rhombohedral HfPtS2 (R-3m)
functional: HSE06 hybrid DFT
ΔEf: -0.99 eV atom⁻¹

hexagonal LuPdSi (P6_3/mmc)
functional: HSE06 hybrid DFT
remark: doubtful: it includes the strain energy of another functional's geometry
ΔEf: -1.03 eV atom⁻¹